Calculated properties

Calculations on the reaction Ru(C6H6)(chd)* → Ru(cyclo[CCHCHCHCHCH])(chd)* + H* on Ru(0001) precovered with 7.5 O per nm² (1.59 nm² cell, chd: 1,3-cyclohexadiene) with harmonic transition-state theory on optB88-vdW//rev-vdW-DF2 (remark: the same calculation in rev-vdW-DF2 missed its lab check on clean surfaces' barriers; the barrier may be too high, as the path starts above the reactants' lowest state; any barrier to entering the layer is left out; may be too fast, as any rise to the separated fragments isn't counted) yield a log10 of the reaction probability per collision from the gas (300 °C, if the layer doesn't block it) of -0.1.